transition-state theory on r2SCAN+rVV10 predicts that the etch step (*O)3Si(CH3) + HF(g) + H2O(g) → (*O)2SiF(CH3) + *OH + H2O(g) (HF breaking the Si-O back bond, with H2O as the proton's relay) on a-SiO₂ surface at a coverage of 4.1 Si-CH₃ nm⁻² (at the Si that starts bonded to O at 1.62, O at 1.64, O at 1.67 and C at 1.85 Å, whose 1.62 Å bond breaks, 1.45 nm² cell) (remark: this method missed its lab check on barriers; may include the release of crowding strain; one patch of a glass that a learned potential made; one site of one small amorphous model) has a log10(k/s⁻¹) for barrier crossing from the adsorbed state at 25 °C of -2.2, a log10(k/s⁻¹) for barrier crossing from the adsorbed state at 250 °C of 3.3 and a log10(k/s⁻¹) for barrier crossing from the adsorbed state at 600 °C of 6.1.
transition-state theory on HSE06-D3(BJ)//r2SCAN+rVV10 gives the reaction SiHCl3(g) → SiCl3* + H* (dissociative adsorption; SiCl3 goes to the Ge atom and H to the Si atom) at neighbouring atoms of two dimers in one row (bare Si and bare Ge) on clean silicon (001) surface with a 2×1 reconstruction (2.36 nm² cell) (remark: r2SCAN+rVV10 missed its lab check on barriers; the path was followed in a higher electronic state) a log10(k/s⁻¹) from the adsorbed state at 800 °C of 9.9 and a log10(k/s⁻¹) from the adsorbed state at 1000 °C of 10.2.
transition-state theory on ωB97M-V//r2SCAN+rVV10 gives the reaction GaCl3(g) + H* → GaCl2* + HCl(g) (exchange with a surface group; the two bonds swap partners) at a surface Si atom on H-covered Si(110) (1.25 nm² cell) (remark: not checked against measurements; a higher saddle may lie on the way; other bonds change too) a log10(k/s⁻¹) from the adsorbed state at 800 °C of 5.0 and a log10(k/s⁻¹) from the adsorbed state at 1000 °C of 6.3.